Simulation summary

Crystal, System, Theory, Remark, Result
bare Rh(111), "Cl atom (bonded to Si; one of 2 alike) of intact adsorbed Si2Cl6, coverage 1.01 per nm²", r2SCAN ΔSCF on r2SCAN+rVV10 geometries, "not checked against measurements; at best metastable, as a reacted form is lower; a charge-transfer final state, so the main line may lie higher", "Cl 2p3/2 core-electron binding energy shift (ΔCEBE) relative to Cl bound to Si in an isolated Si2Cl6 molecule once the adsorbate-free substrate's work function is added -1.52 eV; final-state component ΔE_final of the Cl 2p3/2 shift from Cl bonded to Si in Si2Cl6 gas, after addition of the work function of the surface without adsorbate -2.02 eV"
ZnF2(110) slab, "ligand transfer F* + Si(CH3)4 → CH3* + SiF(CH3)3, which hands CH3 to a top Zn atom (originally bonded to 5 F), 1.65 nm² cell", rev-vdW-DF2//r2SCAN+rVV10, not checked against measurements, "adsorption energy before reaction (negative if bound) -0.74 eV; reaction energy from the separated reactants to the separated products 0.45 eV; reaction energy before product desorption, relative to the separated reactants -0.43 eV; desorption energy of the volatile product 0.88 eV"
N_O in low-density a-InGaZnO4 (5.24 g/cm³), "at an O site originally bonded to Ga at 1.82 Å, Ga at 1.89 Å, Zn at 2.03 Å", DFT-HSE06, "a learned potential made the glass; not checked against measurements, and a related check on crystals missed; one site in one model", "ΔE_rxn of O vacancy filling (½N2 reference, charge 0 → -1, EF = EC, negative when favored) -0.21 eV; ΔE_rxn of O vacancy filling (½N2 reference, charge +2 → -1, EF = EC, negative when favored) 0.29 eV"
Ta(N(CH3)2)3N adsorbed on N-terminated ε-TaN(10-11), -, rev-vdW-DF2, -, carbon–hydrogen bond length in the adsorbate 1.15 angstrom
a shorted capacitor of wurtzite Al0.67Sc0.33N (0001) between Ti-ended TiN(111) electrodes, "8 cation planes thick, ordered alloy with zigzag chains of the rarer cation, rock-salt TiN strained to fit the film, abrupt single-domain model, with 1 N added for each outermost cation at its top interface", PBEsol with a finer k-mesh on r2SCAN+rVV10 geometries, not checked against measurements; the electrode is strained by up to 5.6%; an electrode reconstructed, net energy change on reversing the polarization from down to up -3.17 J/m2
Mo(EtCp)2 adsorbed on Mo(110), -, r2SCAN+rVV10//rev-vdW-DF2, the same calculation in rev-vdW-DF2 missed its lab check, "E_form (ref. Mo(s), CH4(g), H2(g)) 11.55 eV"
amorphous Al2O3 surface with OH at an areal density of 7.2 nm⁻², "C atom (bonded to H and 2 C) of intact adsorbed hexafluoroacetylacetone (enol), coverage 0.90 per nm²", r2SCAN+rVV10, "one small patch, and a learned potential made the glass; the surface is metastable, as it has a lower form", d(C–H) 1.08 angstrom; d(C–C) 1.39 angstrom; z coordinate relative to the highest non-hydrogen atom of the slab without adsorbate 1.5 angstrom
"H-precovered Si(001)-(2×1), reaction site excepted, with one Ge atom as the nearest non-bonded top-layer neighbour of like type", "reaction SiHCl3(g) → SiHCl2* + Cl* (dissociative adsorption) at the two atoms of one dimer (bare Si and bare Si), 2.36 nm² cell", HSE06-D3(BJ)//r2SCAN+rVV10, r2SCAN+rVV10 missed its lab check on barriers, "forward reaction barrier from the adsorbed state 0.14 eV; ETS − E(separated reactants) -0.39 eV; reverse barrier height Eb,rev 2.25 eV; energetic span δE, max(Ej − Ei) with state j after state i 0.14 eV"